reaction 2 MoOF4(g) + 3/4 Si2H6(g) → Mo(s) + MoO2F2(g) + 3/2 SiF4(g) + 9/4 H2(g) by CCSD(T) with measured sublimation enthalpies -> enthalpy of reaction at 298 K -8.51 eV
O-vacancy defect in low-density a-InGaZnO4 (5.24 g cm⁻³), 168-atom sample no. 1 by HISS + transition-state theory with r²SCAN prefactors (remark: a learned potential made the glass; not checked against measurements; corrected for the glass's own relaxation) -> log D (base 10, D in cm²/s) for the +2 charge state at 100 °C -22.7, log D (base 10, D in cm²/s) for the +2 charge state at 200 °C -18.3, log D (base 10, D in cm²/s) for the +2 charge state at 300 °C -15.4, log D (base 10, D in cm²/s) for the +2 charge state at 400 °C -13.4
bare TiN(100), Mo(C6H6)2 adsorbed on a full inhibitor layer of aniline (bound by aniline → C6H6N* + ½ H2; 4.5 per nm²), less one molecule per cell,, 1.78 nm² cell by r²SCAN+rVV10 (remark: not checked against measurements; a structure isn't fully relaxed) -> molecular ΔE_ads (negative for binding) -0.85 eV
gaseous BMe(AsH3), name: (arsine)(methyl)boron by binary-encounter-Bethe (BEB) theory on Hartree-Fock orbitals with an ωB97M-V threshold (remark: not checked against measurements; a ground state's spin is unsure) -> electron-impact total ionization cross section (TICS) at 50 eV 10.7 Å², electron-impact total ionization cross section (TICS) at 70 eV 10.8 Å², electron-impact total ionization cross section (TICS) at 100 eV 10.1 Å², electron-impact total ionization cross section (TICS) at 200 eV 7.49 Å², electron-impact total ionization cross section (TICS) at 500 eV 4.19 Å², electron-impact total ionization cross section (TICS) at 1000 eV 2.49 Å²
dissociation of adsorbed SiH2 into SiH* and H* on Si-terminated C54 TiSi2(111) by optB88-vdW//rev-vdW-DF2 (remark: not checked against measurements) -> reaction energy with each species adsorbed separately 0.00 eV
amorphous In-Ga oxide (In:Ga = 1:5), O atom (neighbours Ga at 1.85 Å (which has 2 O), Ga at 1.88 Å (5 O), Ga at 1.93 Å (5 O); 3.0 Å from the defect) at an O vacancy holding one H (charge 0; as H on metal; the missing O was bonded to 3 Ga; nearest metals Ga at 1.8 Å, Ga at 2.1 Å, Ga at 2.3 Å, Ga at 3.2 Å and Ga at 3.3 Å) by r2SCAN (remark: a learned potential made the glass; it may ionize in a larger cell; this form is never the stable one in HSE06) -> s-projected atomic spin population (PAW sphere) 0.008 electrons, p-electron spin moment of the atom within its PAW sphere 0.050 electrons
sinoite (N2OSi2), Pt dopant on a Si site (PtSi) by r²SCAN with HSE06 band edges -> lowest value of q among the stable charge states -4 e
C2H2 on Ru(0001) bearing a (2×2) quarter layer of O at hcp sites, coverage 0.99 per nm², intact by r²SCAN+rVV10 -> work function change upon adsorption -0.32 eV
gas-phase dissociation Hf(NMe2)2(OMe) → Hf(NMe2)(OMe) + NMe2 by PBE0-D3(BJ)//ωB97X-D3(BJ) (remark: not checked against measurements) -> D_0 3.76 eV
m-HfO2, Ag dopant on a Hf site (AgHf) by HSE06 -> E_ZPL (hole capture, initial charge -3) 2.92 eV, d_FC (hole capture, initial charge state -3) 1.12 eV, ⟨ħω⟩ (h⁺ capture, initial q = -3) 59 meV, lower-bound estimate of the Huang–Rhys parameter S for hole trapping in charge state -3 19.1, classical nonradiative hole-trapping barrier (defect charge -3 before capture) 0.72 eV, E_em (radiative h⁺ capture, initial charge -3) 1.80 eV
MgO, N dopant on an O site (NO), in its lowest form at each charge by r2SCAN (remark: the supercell may bias an open shell's anisotropy; not checked against measurements) -> slope of the defect formation energy versus biaxial strain in the (001) plane (tensile positive) for charge state 0 -44 meV/%, strain sensitivity of the defect formation energy under [110] uniaxial tensile stress, signed minimum over orientations (q = 0) -42 meV/%, dE_f/dε for uniaxial stress ∥ [110] (ε > 0 in tension, q = 0, max. over orientations) 0 meV/%
Mg in place of one Ni atom 2.1 Å below the Al/Ni-terminated NiAl(110) surface by BEEF-vdW on rescaled rev-vdW-DF2 geometries (remark: the same calculation in rev-vdW-DF2 missed its lab check on pure metals) -> substitution energy of Mg for Ni relative to solid Mg and ferromagnetic bulk Ni 1.79 eV, segregation energy E_seg with respect to the same type of site at a depth of 4.2 Å (negative if this site is favoured) -0.28 eV
gas-phase ion-pair formation e⁻ + AlCpH → AlH⁺ + Cp⁻ + e⁻ by PBE0-D3(BJ)//ωB97X-D3(BJ) (remark: not checked against measurements) -> thermodynamic energy threshold E_thr at 0 K 8.69 eV
Sr2TiO4:Ca (Ruddlesden-Popper structure, 1 Ca in place of Sr per 4 f.u.), stress-free, space group Cm, the ideal Ruddlesden-Popper cell's axes a ≤ b by PBEsol on r²SCAN+rVV10 geometries (remark: not checked against measurements) -> site-averaged aa component of the Ti Born effective charge tensor 7.01 e, mean Born charge of titanium in the b direction 6.98 e, Born effective charge along c averaged over all Ti ions 5.16 e, site-averaged aa component of the O Born effective charge tensor -2.94 e, mean Born charge of oxygen in the b direction -2.93 e, Born effective charge along c averaged over all O ions -2.65 e
the gas-phase dissociative electron attachment e⁻ + VOF3 → VF3⁻ + O by CCSD(T)//ωB97X-D3(BJ) (remark: not checked against measurements; a large triples correction) -> thermodynamic energy threshold E_thr at 0 K 4.25 eV
isolated Sc⁰–Br⁰ atom pair, lowest electronic state found, head-on collision, by centre-of-mass energy by scalar-relativistic ωB97M-V (remark: not checked against measurements) -> minimum internuclear distance at a collision energy of 1 eV 1.802 Å, minimum internuclear distance at a collision energy of 3 eV 1.730 Å, minimum internuclear distance at a collision energy of 10 eV 1.572 Å, minimum internuclear distance at a collision energy of 30 eV 1.349 Å, minimum internuclear distance at a collision energy of 100 eV 1.053 Å, minimum internuclear distance at a collision energy of 300 eV 0.794 Å
gaseous Hf(OEt)4⁺, doublet, cation of: tetraethoxohafnium by ωB97X-D3(BJ) -> distance from the Hf centre to the nearest ligand O atom 1.887 Å, longest centre–ligand distance r_max(Hf–O) 2.208 Å, smallest oxygen–hafnium–oxygen angle 104 degrees, largest angle subtended at Hf by two O atoms 113 degrees
one Co atom on free-standing pristine monolayer 1H-WSe2, at 4% biaxial tension by rev-vdW-DF2 on r²SCAN+rVV10 geometries (remark: the same calculation in r2SCAN+rVV10 missed its lab check) -> binding energy at the most stable site, relative to the free atom (positive = bound) 3.01 eV, energy of the transition state for crossing the sheet, with the free atom as zero -1.95 eV
gaseous SO(OH)2, name: sulfurous acid by B2GP-PLYP-D3(BJ)//ωB97X-D3(BJ) -> first vertical ionization energy 11.23 eV, adiabatic IP 10.27 eV
bare Mo(110) versus bare amorphous HfO2, initial uptake of MoCl5 with no inhibitor, precursor at 10 Pa by transition-state theory on r²SCAN+rVV10 (no better than guessing on published processes) (remark: this method missed its lab check on sticking probabilities; first steps on ideal surfaces, not a film's selectivity; one patch of a glass that a learned potential made; this approach missed its lab check on selectivity; uptake on Mo(110) may be too high; uptake on bare HfO2 may be too high) -> log10 of the uptake rate on Mo(110) over that on bare HfO2 (250 °C) 0.0, log10 of the uptake rate on Mo(110) over that on bare HfO2 (400 °C) 0.0, log10 of the uptake rate on Mo(110) over that on bare HfO2 (550 °C) 0.0
e + GaF(NH2) → F + Ga(NH2)+ + 2e (dissociative ionization, gas phase) by r²SCAN-D4//ωB97X-D3(BJ) (remark: not checked against measurements) -> thermodynamic energy threshold E_thr at 0 K 12.21 eV
Zr2Si [I4/mcm], r2SCAN structure by PBEsol -> v_F (Fermi-surface average) 4.62 ×10⁵ m/s
amorphous In-Zn oxide (In:Zn = 5:1), In atom (bonded to 6 O at 2.08 to 2.32 Å), defect-free, quenched sample 2 by r2SCAN (remark: such values missed their lab check, which had only other elements; a learned potential made the glass) -> nuclear quadrupole interaction constant C_Q(¹¹⁵In) -211 MHz, quadrupolar asymmetry 0.78
methyl-terminated amorphous SiO2 with residual OH (2.8 Si-CH3 and 1.4 OH per nm²), a model of SiOCH, reaction O-[C4H12NSi]* + Ru(acac)3 → O-Ru(acac)2* + [C4H12NSi]acac (Ru(acac)3 = tris(acetylacetonato)ruthenium) at a full inhibitor layer of bis(dimethylamino)dimethylsilane (bound by SiMe2(NMe2)2 + H* → SiC4H12N* + C2H7N; 0.7 per nm²), 1.45 nm² cell by rev-vdW-DF2//r²SCAN+rVV10 (remark: not checked against measurements; a higher saddle may lie on the way; one patch of a glass that a learned potential made; the slab may have a lower form) -> ΔE‡ relative to the separated reactants 2.72 eV
CH2 adsorbed on Cl-terminated Si(100)-(2×1) with one Cl per dimer atom, coverage 0.85 per nm², reacted: its C on 2 Si, inserted into a surface bond, and in the surface 1 Si-Si bond opened by ωB97M-V//r²SCAN+rVV10 (remark: not checked against measurements; other products may be lower) -> reactive adsorption energy E_ads vs. gas-phase adsorbate (more negative = stronger binding) -5.16 eV
amorphous indium zinc oxide with an atomic In:Zn ratio of 1:3, Zn atom (bonded to 4 O; 3.99 Å from the defect) (the lower in coupling of 2 such) at an O vacancy holding one H (charge -1; as H on metal; the missing O was bonded to 1 In and 3 Zn; nearest metals Zn at 1.5 Å, Zn at 1.7 Å, Zn at 1.8 Å, Zn at 2.6 Å and Zn at 2.9 Å) by LAK on r²SCAN geometries (remark: such values missed their lab check; a learned potential made the glass; metals trap two of the electrons, and in HSE06 such forms are almost never as stable as charge +1) -> ⁶⁷Zn quadrupolar coupling constant C_Q -20.8 MHz
gaseous Mo(EtCp)(CO)2(NO), name: dicarbonyl(ethylcyclopentadienyl)(nitrosyl)molybdenum by PBE0-D3(BJ)//ωB97X-D3(BJ) (remark: not checked against measurements; the double hybrid and the other functionals disagree) -> first vertical ionization energy 7.71 eV, adiabatic IP 7.46 eV
bixbyite In2O3 [Ia-3], Ti dopant on an In site adjacent to an O interstitial (Ti_In–O_i), charge 0, spin 1/2, on the In site with 6 O at a mean 2.19 Å, about C1 symmetry, nucleus: O with 1 Ti at 1.85 Å, 1 O at 2.04 Å and 1 In at 2.15 Å, part of the defect and with the most spin by r²SCAN on HSE06 geometries (remark: this charge is never the stable one; in a test radical the isotropic part was over 25% off the all-electron value) -> ¹⁷O hyperfine coupling (A_xx + A_yy + A_zz)/3 -78.1 MHz, ¹⁷O axial hyperfine parameter b with A∥ = a + 2b -82.8 MHz
reaction Si(CH3)(OSiH3)3 + NH3 → Si(CH3)(NH2)(OSiH3)2 + SiH3(OH) in aqueous solution, undissociated molecules at 1 mol/L in pure water, no explicit solvent by DLPNO-CCSD(T)/CBS//B3LYP-D4 plus ωB97M-V/SMD solvation (remark: checked against only a few measurements) -> free-energy change ΔG from reactants to products at 25 °C 56.8 kJ/mol
SiH2Cl2 adsorbed on Ni/Si-terminated NiSi(111) precovered with 1.9 (Cp) per nm², 1.54 nm² cell by optB88-vdW//rev-vdW-DF2 (remark: the same calculation in rev-vdW-DF2 missed its lab check on clean surfaces; an adsorbed state may be short-lived; the clean surface's cell may differ in width) -> coverage-induced change in adsorption energy from the clean surface (positive if weaker) -0.09 eV
gaseous Mn(EtCp)2, name: bis(ethylcyclopentadienyl)manganese by ωB97X-D3(BJ) (remark: a ground state's spin is unsure) -> zero-point energy E_ZP 7.748 eV
gas-phase ion-pair formation e⁻ + NsBu2 → CH3CH2CH(CH3)N⁺ (rearranged) + CH3CHCH2CH3⁻ + e⁻, parent molecule: di-sec-butylaminyl radical by B2GP-PLYP-D3(BJ)//ωB97X-D3(BJ) (remark: not checked against measurements) -> thermodynamic energy threshold E_thr at 0 K 9.50 eV